Calculated properties

With ωB97X-D3(BJ), we obtain for the product complex of the gas-phase ligand exchange PtH(MeCp)(CH3)2 + AlH3 → PtH2(MeCp)(CH3) + AlH2(CH3) (singlet) an Al–C distance (bond formed in the reaction) of 1.97 Å and an aluminum-carbon bond order from Mayer analysis for the bond that the reaction forms of 1.05. With ωB97X-D3(BJ), we obtain for the transition state of the gas-phase protolysis Al(C2H5)(OH)2 + H2O → Al(OH)3 + C2H6 (singlet path) a breaking Al–C bond length of 2.10 Å, a Mayer bond index of the breaking Al···C bond of 0.68, a breaking H–O bond length of 1.18 Å, a Mayer bond index of the breaking H···O bond of 0.53, an Al-O distance (forming bond) of 1.87 Å and a Mayer bond index for the forming Al-O bond of 0.66. Calculations on an intermediate of the gas-phase ligand exchange AlH(CH3CH(CH3)O)(CH3) + AlH3 → AlH2(CH3CH(CH3)O) + AlH2(CH3) (singlet, with both the old and the new bonds) with ωB97X-D3(BJ) yield a scissile Al–C bond distance of 2.13 Å, a MBO of the Al–C bond that breaks in the reaction of 0.58, a scissile Al–H bond distance of 1.72 Å, a MBO of the Al–H bond that breaks in the reaction of 0.48, an Al–H distance (bond formed in the reaction) of 1.73 Å and an aluminum-hydrogen bond order from Mayer analysis for the bond that the reaction forms of 0.45. Calculations on an intermediate of the gas-phase ligand exchange ScCp2Cl + Al(CH3)3 → Sc(CH3)CpCl + Al(CH3)2Cp (singlet, with both the old and the new bonds) with ωB97X-D3(BJ) yield an Al–C distance (bond formed in the reaction) of 2.31 Å and an aluminum-carbon bond order from Mayer analysis for the bond that the reaction forms of 0.36. With ωB97X-D3(BJ), we obtain for Al(C2H5)2F + HF → Al(C2H5)F2 + C2H6 (gas-phase protonolysis) an Al–C bond distance (reacting bond, first reactant) of 1.95 Å, a MBO(Al–C) for the reacting bond in the first reactant of 1.04, a Hirshfeld charge of Al in the first reactant of 0.63 e, a r(H-F) for the reacting bond of reactant 2 of 0.93 Å and a MBO(H–F) for the reacting bond in the second reactant of 0.97. Calculations on Al(CH3)I2 + HI → AlI3 + CH4 (gas-phase protonolysis) with ωB97X-D3(BJ) yield an Al–C bond distance (reacting bond, first reactant) of 1.93 Å, a MBO(Al–C) for the reacting bond in the first reactant of 1.14, a Hirshfeld charge of Al in the first reactant of 0.44 e, a r(H-I) for the reacting bond of reactant 2 of 1.61 Å and a MBO(H–I) for the reacting bond in the second reactant of 0.99. With ωB97X-D3(BJ), we obtain for the first-order saddle point on the gas-phase protolysis pathway from Al(CH3)2Cl + CH3CH2OH to Al(CH3CH2O)(CH3)Cl + CH4 (singlet path) a breaking Al–C bond length of 2.11 Å, a Mayer bond index of the breaking Al···C bond of 0.68, a breaking H–O bond length of 1.21 Å, a Mayer bond index of the breaking H···O bond of 0.43, an Al-O distance (forming bond) of 1.84 Å and a Mayer bond index for the forming Al-O bond of 0.69. With ωB97X-D3(BJ), we obtain for the reactant complex of the gas-phase protolysis AlH(CH3O)(CH3) + CH3OH → AlH(CH3O)2 + CH4 (singlet) a scissile Al–C bond distance of 1.96 Å, a MBO of the Al–C bond that breaks in the reaction of 1.06, a scissile H–O bond distance of 0.98 Å, a MBO of the H–O bond that breaks in the reaction of 0.91, an Al–O distance (bond formed in the reaction) of 1.98 Å and an aluminum-oxygen bond order from Mayer analysis for the bond that the reaction forms of 0.47.